GGA-PBE run on PtPdCu2 [C2/m], (010) surface, 4.1 Å film finished: surface formation energy = 1.73 J/m2
GGA-PBE run on (001)-oriented monoclinic AlGaO3 surface, 16.7 Å thick film (remark: doubtful: it includes the strain energy of another functional's geometry) finished: surface formation energy = 1.17 J/m2
PBE+D3(BJ) run on BiSb3STe5 [Cm] finished: avg. distance from Te to its 2 NNs = 2.978 angstrom
GGA-PBE run on Ge3C [P63mc], neutral Cu interstitial, 32-atom cell, Ge-rich (remark: doubtful: it includes the strain energy of another functional's geometry) finished: E_f = 2.10 eV